Calculated properties

Crystal & Space group & Theory & Surface energy [J/m²] \\
\hline
La$_{3}$Pd$_{4}$Ga$_{7}$ (001) & C2/m, no. 12 & r2SCAN+rVV10 & 1.23 \\
Mg$_{7}$Pd$_{2}$Ga$_{2}$ (111) & C2/m, no. 12 & r²SCAN & 0.95 \\